{"compound": "Tl5BiSe4", "space_group": "No. 12", "system": "(100) slab, 8.4-Å-thick slab", "method": "LDA", "electron affinity [eV]": 4.04}
{"compound": "TaOsSb", "system": "(110) film, about 13 Å thick (on the ordered crystal's own axes), with Bi for the outermost Sb", "method": "MGGAC", "electron affinity [eV]": 4.21}
{"compound": "Pb3CdS4", "space_group": "No. 44", "system": "(100) slab, 10.1-Å-thick slab", "method": "HSE06", "electron affinity [eV]": 3.92}
{"compound": "B4CO4", "space_group": "No. 82", "system": "(110) slab, 8.1-Å-thick slab", "method": "r2SCAN", "electron affinity [eV]": 2.51}
{"compound": "In3BAs2Sb2", "space_group": "No. 8", "system": "(010) slab, 10.5-Å-thick slab", "method": "r2SCAN", "electron affinity [eV]": 4.03}
{"compound": "GeO2", "space_group": "Pnma", "system": "(100) surface, 9.7 Å film", "method": "EV93", "electron affinity [eV]": 3.41}
{"compound": "Rb2CdF2Cl2", "space_group": "No. 139", "system": "(100) slab, 4.6-Å-thick slab", "method": "HSE06", "electron affinity [eV]": 1.84}
{"compound": "Rb2TeBr4I2", "space_group": "No. 87", "system": "(101) slab, 6.4-Å-thick slab", "method": "r²SCAN+rVV10", "electron affinity [eV]": 3.94}
{"compound": "Lu2ZrO5", "system": "thin (001)-oriented layer, slab thickness of about 11 Å, indexed in the ordered cell, Lu atoms nearest the surface replaced with La", "method": "vdW-DF2", "electron affinity [eV]": 0.66}
{"compound": "K2MnHgCl6", "space_group": "No. 2", "system": "(110) slab, 10.8-Å-thick slab", "method": "HSE06", "remark": "not the ground state", "electron affinity [eV]": 3.75}
{"compound": "Cd3Hg2STe4", "space_group": "No. 1", "system": "(010) slab, 4.5-Å-thick slab", "method": "PBEsol", "electron affinity [eV]": 3.62}
{"compound": "GaAl4N5", "space_group": "No. 87", "system": "(110) slab, 9.1-Å-thick slab", "method": "HSE06", "electron affinity [eV]": 2.27}